Q: What does rev-vdW-DF2 give for atomic N adsorbed on Pt(111) (remark: this method missed its lab check)?
A: The formation energy (against NH3(g) and H2(g)) is 1.00 eV.

Q: What does ωB97M-V//ωB97X-D3(BJ) give for the gas-phase protolysis HfF4 + PH3 → Hf(PH2)F3 + HF (remark: this method missed its lab check on transition metals' reaction enthalpies)?
A: The reaction enthalpy at 298 K is 167.2 kJ/mol, the Gibbs energy of reaction at 100 °C and 1 bar is 159.8 kJ/mol, the Gibbs energy of reaction at 200 °C and 1 bar is 157.9 kJ/mol, the Gibbs energy of reaction at 300 °C and 1 bar is 155.9 kJ/mol and the Gibbs energy of reaction at 400 °C and 1 bar is 153.7 kJ/mol.

Task: estimate the DD-r2SCAN result for the P–vacancy complex (P$_\text{Si}$–V$_\text{Ge}$) in zinc-blende SiGe (F-43m) (ordered alloy, total magnetic moment 0 μB for q = -1 and 1 μB for q = -2) (remark: the same atoms are lower as another defect; other motions may carry the capture; such barriers missed their lab check, and real ones can be far lower).
Answer: Marcus capture barrier (hole capture at charge -2) 1.37 eV

Q: What does PBEsol on HSE06 geometries give for the Mg–Ta complex (Mg$_\text{Hf}$–Ta$_\text{Hf}$) in m-HfO$_{2}$ (charge 0, spin 1/2, about C1 symmetry, nucleus: O with 1 Mg at 2.16 Å and 2 Hf at 2.17 to 2.23 Å, with the most spin) (remark: this charge is never the stable one)?
A: The isotropic ¹⁷O hyperfine coupling a is -21.5 MHz, the axial ¹⁷O hyperfine coupling b (A∥ = a + 2b) is -87.5 MHz, the quadrupole coupling eQVzz/h of ¹⁷O is -9.65 MHz and the net spin on the atom (in its Voronoi cell) is 0.605 electrons.

Task: estimate the HSE06 result for Pb on Zr's site in monoclinic ZrO2 (P21/c) (net spin 0 μB at charge 0 and 1 μB at charge -1) (remark: one charge is never the lowest (negative U); such values missed their lab check).
Answer: relaxation energy (charge 0, from the geometry of charge -1) 1.13 eV, Huang Rhys factor (charge 0, from the geometry of charge -1) 19, effective phonon energy (charge 0, along the 0/-1 configuration coordinate) 54 meV, relaxation energy (charge -1, from the geometry of charge 0) 1.14 eV, Huang Rhys factor (charge -1, from the geometry of charge 0) 21 and effective phonon energy (charge -1, along the 0/-1 configuration coordinate) 49 meV

Task: estimate the LAK on r2SCAN geometries result for an O atom (bonded to 1 In, 1 Ga and 2 Zn; 3.51 Å from the defect) at interstitial H (charge +1; as a hydroxyl; nearest metals Zn at 2.6 Å, In at 2.6 Å, Ga at 2.6 Å, In at 2.7 Å and Zn at 2.8 Å) in am-InGaZnO$_{4}$ (remark: such values missed their lab check; a learned potential made the glass; includes a lasting rearrangement of the glass).
Answer: quadrupole coupling C_Q of ¹⁷O 3.01 MHz

Task: estimate the HSE06 result for the Sn–Na complex (Sn$_\text{Si}$–Na$_\text{i}$) in α-quartz SiO$_{2}$ (P3$_{2}$21) (charge 0, spin 1/2, about C1 symmetry, nucleus: O with 1 Si at 1.59 Å and 1 Sn at 1.99 Å, 1.99 Å from the atom with the most spin).
Answer: principal ¹⁷O hyperfine value (smallest in size) -71.2 MHz, principal ¹⁷O hyperfine value (middle in size) -71.4 MHz, principal ¹⁷O hyperfine value (largest in size) -154 MHz and core-polarization part of the isotropic ¹⁷O hyperfine coupling 22.1 MHz

Q: What does optB88-vdW//rev-vdW-DF2 give for Ir(CH$_{2}$CHCH$_{2}$)(CO)$_{3}$* → Ir(CH$_{2}$CHCH$_{2}$)(CO)$_{2}$* + CO* on NH-precovered Ir(211) (7.7 NH/nm²) (slab cell with a surface area of 1.82 nm²) (remark: the same calculation in rev-vdW-DF2 missed its lab check on clean surfaces' barriers)?
A: The energy of the transition state relative to the gas-phase reactant is -2.95 eV.

Task: estimate the ωB97M-V//ωB97X-D3(BJ) result for the gas-phase dissociative electron attachment e⁻ + TiH(vinyl)3 → TiH(vinyl)2⁻ (rearranged) + C2H3 (remark: not checked against measurements; unsure, as CCSD(T) disagrees).
Answer: thermochemical threshold energy at 0 K 1.99 eV

Q: What does LAK on r2SCAN geometries give for an O atom (bonded to 3 In; 2.80 Å from the defect) at an O vacancy with one H 2.7 Å away (charge -1; as H on metal; the missing O was bonded to 3 In and 1 Zn; the metals nearest to the vacant site are In at 1.5 Å, In at 2.1 Å, Zn at 2.2 Å, In at 2.4 Å and In at 3.7 Å) in amorphous oxide of In and Zn in the atomic ratio 2:1 (remark: such values missed their lab check; a learned potential made the glass; it may ionize in a larger cell; metals trap two of the electrons, and in HSE06 such forms are almost never as stable as charge +1)?
A: The quadrupole coupling C_Q of ¹⁷O is 3.71 MHz.

Task: estimate the PBEsol on r2SCAN geometries result for Rh diffusion via vacancies in MoN (Pnma) (on the Mo site, paired with a V_Mo, axes b < c < a, rich limits from the pure elements or spontaneous vacancy formation, competing phases ignored) (remark: the same calculation in r2SCAN missed its lab check; the perfect host can distort, which makes this less sure; diffusion in real samples may be far faster).
Answer: activation energy of diffusion with equilibrium vacancies (Mo-rich) 3.80 eV and activation energy of diffusion with equilibrium vacancies (N-rich) 2.72 eV

Task: estimate the r2SCAN+rVV10 result for wurtzite AlN with In on 8.33% of the cation sites and Lu on 8.33% of the cation sites (stress-free, one quasi-random Al40In4Lu4N48 cell, lowest unconstrained path found for polarization reversal in 48 formula units) (remark: not checked against measurements).
Answer: switching barrier 86.5 meV per formula unit

Q: What does PBEsol on HSE06 geometries give for Be on Ga's site next to Ca on Ga's site in β-Ga2O3 (C2/m) (charge -1, spin 1/2, on the Ga site with 4 O at a mean 1.84 Å and the Ga site with 6 O at a mean 2.00 Å, about C1 symmetry, nucleus: O with 1 Be at 1.73 Å, 1 Ga at 2.06 Å and 1 Ca at 2.33 Å, with the most spin)?
A: The isotropic ¹⁷O hyperfine coupling a is -26.2 MHz, the axial ¹⁷O hyperfine coupling b (A∥ = a + 2b) is -95.9 MHz, the quadrupole coupling eQVzz/h of ¹⁷O is -10.1 MHz and the net spin on the atom (in its Voronoi cell) is 0.655 electrons.

Q: What does HSE06 ΔSCF on r2SCAN+rVV10 geometries give for a C atom (in a molecule with no bond to the surface; bonded to 3 H and C; one of 2 alike) of intact adsorbed Hf(MeCp)2Me(OMe) on (0001) surface of β-Si$_{3}$N$_{4}$ with NH$_{2}$ and NH coverages of 6.0 and 6.0 nm⁻² (coverage 0.67 × 10¹⁴ cm⁻²) (remark: its lab check passed, but had no case like this)?
A: The core-level C 1s binding energy (from the vacuum level of the adsorbate-free surface, calibrated to one measured line) is 289.17 eV.

Q: What does PBEsol give for a 6-atom Cu cluster on bare Ge(100), with buckled dimers (p(2×2)) (lowest form found, unreacted with the surface) (remark: the same calculation in r2SCAN+rVV10 missed its lab check; an atom lies within the surface; includes the cost of raising sunken adatoms to the surface; rests on an intact structure that is metastable against reacting with the surface)?
A: The binding energy per atom against isolated adatoms (positive if bound) is -0.17 eV.

Task: estimate the PBEsol ΔSCF on r2SCAN+rVV10 geometries result for an F atom (bonded to Si; one of 2 alike) of intact adsorbed SiF2 on 0.25 ML O(hcp)/Ru(0001)-(2×2) (coverage 0.99 × 10¹⁴ cm⁻²) (remark: its lab check passed, but had no case like this; a bond of the surface opens).
Answer: core-level F 1s binding energy (from the Fermi level, calibrated to one measured line) 685.09 eV

Task: estimate the RPBE//rev-vdW-DF2 result for AlCl on Al/Cu-terminated θ-CuAl$_{2}$(101) (remark: the same calculation in rev-vdW-DF2 missed its lab check).
Answer: adsorption energy (negative if bound) -1.69 eV and formation energy (against Al(s), HCl(g) and H2(g)) -1.35 eV

Task: estimate the HSE06 on r2SCAN geometries result for a Zn atom (neighbours O at 1.87, 1.90 and 2.05 Å; nearest metal In at 2.78 Å; 2.41 Å from the defect) at an O vacancy holding one H (charge 0; as H on metal; the missing O was bonded to 1 In, 1 Ga and 2 Zn; nearest metals In at 1.6 Å, Zn at 2.3 Å, Zn at 2.4 Å, Ga at 2.4 Å and Ga at 3.5 Å) in amorphous InGaZnO_x (In/Ga/Zn molar ratio 1/1/2) (remark: not checked against measurements; a learned potential made the glass; the isotropic part lacks core polarization; this form is never the stable one in HSE06).
Answer: isotropic ⁶⁷Zn hyperfine coupling 91.0 MHz, principal ⁶⁷Zn hyperfine value (smallest in size) 80.0 MHz, principal ⁶⁷Zn hyperfine value (middle in size) 86.0 MHz and principal ⁶⁷Zn hyperfine value (largest in size) 106 MHz

Task: estimate the PBE0-D3(BJ) on r2SCAN+rVV10 geometries result for the reaction Se-Se + H2 → Se-H + H-Se of one molecule with one Se-Se bond in As$_{2}$Se$_{3}$ in non-crystalline form (at one typical 2.36 Å bond, attacked Se bonded to 1 Se and 1 As, leaving Se bonded to 1 Se and 1 As at 108° to the bond) (remark: a learned potential made the glass).
Answer: calculated gap of the cell at Γ (before the molecule comes) 2.72 eV, calculated gap of the cell at Γ (with the molecule beside it, before it reacts) 2.69 eV, calculated gap of the cell at Γ (at the transition state) 2.42 eV and calculated gap of the cell at Γ (in the product) 2.64 eV

Task: estimate the PBEsol on HSE06 geometries result for a W-for-Ga substitution (W$_\text{Ga}$) in hexagonal GaN (charge +1, spin 1, about C3v symmetry, nucleus: W with 4 N at 1.98 to 2.03 Å, part of the defect and with the most spin) (remark: transition-metal guests' couplings missed their lab check; much of the isotropic part may be the PAW potential's error; the PAW potential made test molecules' isotropic parts too large; the orbital term is left out, and may be large; the isotropic part lacks core polarization).
Answer: isotropic ¹⁸³W hyperfine coupling a -76.7 MHz

Q: What does optB88-vdW//rev-vdW-DF2 give for the reaction Ta(N(CH3)2)5(g) + 31/9 [Al(CH3)2Cl]2(g) + 2 H2(g) → Al3Ta(s) + 4/9 Al(CH3)3(g) + 31/9 Al(CH3)Cl2(g) + 5 CH3NCH2(g) + 9 CH4(g) (remark: this method missed its lab check, putting depositions too far uphill)?
A: The electronic reaction energy is 5.68 eV, the reaction free energy with each gas at 1 bar (200 °C) is -2.45 eV, the reaction free energy with each gas at 1 bar (300 °C) is -4.05 eV and the reaction free energy with each gas at 1 bar (400 °C) is -5.63 eV.

Task: estimate the HISS result for Si on C's site near the interface of nitrided SiO2 on the polar faces of 4H-SiC (0.7 Å into the 4H-SiC from interface 1, the Si face, (0001), of 4H-SiC against nitrided SiO2, at a site bonded to 4 Si) (remark: one site in one model; includes a wider rearrangement of the stack; its rebonding leaves an atom further out short of a bond; not converged with the cell's size; the same calculation in HSE06 missed its lab check).
Answer: transition level above valence band of 4H-SiC (+4/+2) 0.24 eV

Q: What does LAK on r2SCAN geometries give for an In atom (bonded to 5 O; 3.71 Å from the defect) at interstitial H (charge -1; as H on metal; nearest metals Zn at 1.7 Å, In at 1.9 Å, In at 3.1 Å, Zn at 3.2 Å and In at 3.2 Å) in amorphous InGaZnO_x (In/Ga/Zn molar ratio 4/1/1) (remark: such values missed their lab check, which had only other elements; a learned potential made the glass; usually not the lowest form at this charge)?
A: The quadrupole coupling C_Q of ¹¹⁵In is -229 MHz.

Task: estimate the r2SCAN molecular dynamics result for the recoil ejection of N from the surface of initially bare TiN(100), with N replaced by 3 Cl at 2.8 per nm² (0.71 nm² slab at 0 K, N launched along the outward normal from 2.65 Å below the top atom, 4 bonds to substrate Ti) (remark: not checked against measurements; it passes close to another atom).
Answer: threshold recoil energy 11.5 eV and ratio of the threshold recoil energy to the frozen-atom removal energy 1.40